Calculated properties

r2SCAN meta-GGA gives BaTi18N18 in P4/mmm a D_calc of 5.12 g/cm3, an energy above the lowest-energy combination of other phases of 67 meV/atom, an atomization energy per atom of 6.49 eV per atom and a density of states at the Fermi energy of 0.41 per eV per atom. r2SCAN+U gives CaFeRuO₄ in P2₁/c, no. 14 a D_calc of 5.70 g/cm3 and an energy above the lowest-energy combination of other phases of 55 meV/atom. r2SCAN meta-GGA gives VCr₂C₂ in Cmcm, no. 63 (no spin) a D_calc of 6.52 g/cm3, an atomization energy per atom of 5.49 eV per atom and a density of states at the Fermi energy of 0.705 per eV per atom. r2SCAN meta-GGA predicts that Sc₂VC₂ in P-3m1, no. 164 (no spin) has a D_calc of 4.09 g/cm3, an atomization energy per atom of 6.15 eV per atom and a density of states at the Fermi energy of 0.506 per eV per atom. Experiment gives SrTe (Fm-3m) a cohesive energy of 660 kJ/mol (heats of formation). Experiment gives SrTe (rock-salt, Fm-3m) a density of 4.83 g/cm³. r2SCAN+rVV10 predicts that SrTe in P4/nmm, no. 129 has a D_calc of 5.27 g/cm3, an energy above the lowest-energy combination of other phases of 244 meV/atom and an atomization energy per atom of 4.02 eV per atom. r2SCAN meta-GGA predicts that Be6ZnC2N2 in R-3m has a D_calc of 3.61 g/cm3, an energy above the lowest-energy combination of other phases of 194 meV/atom and an atomization energy per atom of 4.94 eV per atom. r2SCAN meta-GGA predicts that Ti₃Mo₂C₃N₂ in R-3m, no. 166 has a D_calc of 6.71 g/cm3, an energy above the lowest-energy combination of other phases of 0 meV/atom, an atomization energy per atom of 6.84 eV per atom and a density of states at the Fermi energy of 0.24 per eV per atom. r2SCAN meta-GGA gives Nb₈C in C2/m, no. 12 a D_calc of 8.24 g/cm3, an energy above the lowest-energy combination of other phases of 74 meV/atom, an atomization energy per atom of 6.69 eV per atom and a density of states at the Fermi energy of 0.97 per eV per atom. r2SCAN+D4 predicts that Hf₂V in P-3m1, no. 164 has a D_calc of 11.36 g/cm3, an energy above the lowest-energy combination of other phases of 99 meV/atom and a density of states at the Fermi energy of 0.98 per eV per atom. r2SCAN meta-GGA gives Sc₃In₂N₅ in R-3m, no. 166 a D_calc of 6.08 g/cm3, an energy above the lowest-energy combination of other phases of 97 meV/atom and an atomization energy per atom of 5.33 eV per atom. r2SCAN meta-GGA predicts that Sr₂AlIrS₅ in P2/c, no. 13 has a D_calc of 4.25 g/cm3, an energy above the lowest-energy combination of other phases of 88 meV/atom and an atomization energy per atom of 4.77 eV per atom. r2SCAN+U predicts that Na₃CrF₅ in Cm, no. 8 has a D_calc of 3.02 g/cm3 and an energy above the lowest-energy combination of other phases of 95 meV/atom. r2SCAN+rVV10 gives Cd2PCl in P-4m2 a D_calc of 4.52 g/cm3, an energy above the lowest-energy combination of other phases of 55 meV/atom and an atomization energy per atom of 2.45 eV per atom. r2SCAN meta-GGA gives MgTiN₂ in R-3m, no. 166 a D_calc of 4.26 g/cm3, an energy above the lowest-energy combination of other phases of -119 meV/atom and an atomization energy per atom of 5.56 eV per atom. r2SCAN+rVV10 predicts that Y₂Cu₃As₄ in P4mm, no. 99 has a D_calc of 6.93 g/cm3, an energy above the lowest-energy combination of other phases of 102 meV/atom, an atomization energy per atom of 4.45 eV per atom and a density of states at the Fermi energy of 0.11 per eV per atom. r2SCAN meta-GGA predicts that Ca₃NbO₅ in P6₃/mmc, no. 194 has a D_calc of 3.79 g/cm3, an energy above the lowest-energy combination of other phases of 296 meV/atom, an atomization energy per atom of 5.86 eV per atom and a density of states at the Fermi energy of 0.37 per eV per atom. r2SCAN+U gives SrZnNiO3 in P4/mmm a D_calc of 5.25 g/cm3, an energy above the lowest-energy combination of other phases of 317 meV/atom and a density of states at the Fermi energy of 0.05 per eV per atom. r2SCAN meta-GGA gives VRu2B in P21/m a D_calc of 9.56 g/cm3, an energy above the lowest-energy combination of other phases of 142 meV/atom, an atomization energy per atom of 6.18 eV per atom and a density of states at the Fermi energy of 0.59 per eV per atom. As measured, TiNi (high-temperature phase, Pm-3m) has a density of 6.45 g/cm³ (Nitinol, near-equiatomic). r2SCAN meta-GGA gives B33 TiNi a D_calc of 6.55 g/cm3 and a density of states at the Fermi energy of 0.382 per eV per atom. r2SCAN meta-GGA predicts that Hf₂Ta₂HgSi in F222, no. 22 has a D_calc of 14.05 g/cm3, an energy above the lowest-energy combination of other phases of 219 meV/atom, an atomization energy per atom of 5.82 eV per atom and a density of states at the Fermi energy of 0.32 per eV per atom. r2SCAN meta-GGA gives Y9C in R-3m a D_calc of 4.42 g/cm3, an energy above the lowest-energy combination of other phases of 4 meV/atom, an atomization energy per atom of 4.59 eV per atom and a density of states at the Fermi energy of 0.71 per eV per atom. r2SCAN+rVV10 gives SnS3 in P-421m a D_calc of 4.22 g/cm3, an energy above the lowest-energy combination of other phases of 309 meV/atom and an atomization energy per atom of 3.26 eV per atom. r2SCAN+rVV10 predicts that Ge₃TaSb₂₃Se₄₃ in R3, no. 146 has a D_calc of 4.51 g/cm3, an energy above the lowest-energy combination of other phases of 106 meV/atom and an atomization energy per atom of 3.08 eV per atom. r2SCAN meta-GGA predicts that Fe₃CoB₃ in Pnma, no. 62 has a D_calc of 7.29 g/cm3, an energy above the lowest-energy combination of other phases of 31 meV/atom, an atomization energy per atom of 5.56 eV per atom and a density of states at the Fermi energy of 0.52 per eV per atom. r2SCAN meta-GGA gives Zn₃MoO₆ in P31m, no. 157 a D_calc of 4.35 g/cm3, an energy above the lowest-energy combination of other phases of 147 meV/atom and an atomization energy per atom of 4.41 eV per atom. r2SCAN+rVV10 gives Ti₂RuO₇ in P2₁/c, no. 14 a D_calc of 4.91 g/cm3, an energy above the lowest-energy combination of other phases of 63 meV/atom, an atomization energy per atom of 5.99 eV per atom and a density of states at the Fermi energy of 0.13 per eV per atom. r2SCAN+U predicts that LaCuO₃ in Pnma, no. 62 has a D_calc of 7.20 g/cm3 and an energy above the lowest-energy combination of other phases of 14 meV/atom. r2SCAN+rVV10 predicts that VSe in R-3m, no. 166 has a D_calc of 5.88 g/cm3, an energy above the lowest-energy combination of other phases of 40 meV/atom and an atomization energy per atom of 4.84 eV per atom. r2SCAN meta-GGA predicts that Sr3SnOS4 in P63/mmc has a D_calc of 3.93 g/cm3, an energy above the lowest-energy combination of other phases of 272 meV/atom and an atomization energy per atom of 4.36 eV per atom. r2SCAN meta-GGA predicts that Zr₂VMn₃ in P6₃/mmc, no. 194 has a D_calc of 6.65 g/cm3, an energy above the lowest-energy combination of other phases of 5 meV/atom, an atomization energy per atom of 4.45 eV per atom and a density of states at the Fermi energy of 0.70 per eV per atom. r2SCAN+rVV10 predicts that Y₂TiO₃(O₂)₂ in Cmc2₁, no. 36 has a D_calc of 4.61 g/cm3, an energy above the lowest-energy combination of other phases of 204 meV/atom and an atomization energy per atom of 6.20 eV per atom. r2SCAN+rVV10 gives PbSn₇S₈ in R3, no. 146 a D_calc of 5.08 g/cm3, an energy above the lowest-energy combination of other phases of 52 meV/atom and an atomization energy per atom of 3.74 eV per atom.